formula  space group  system  method  result
tetragonal NaSr2SbO  No. 123  carriers: both  HSE06 with spin-orbit coupling where it matters, averaged at 300 K, over all directions  HSE06 mean hole effective mass m_h* 0.20 mₑ
trigonal BiInSi2Te6  No. 149  -  r²SCAN+rVV10  bulk elastic modulus 24 GPa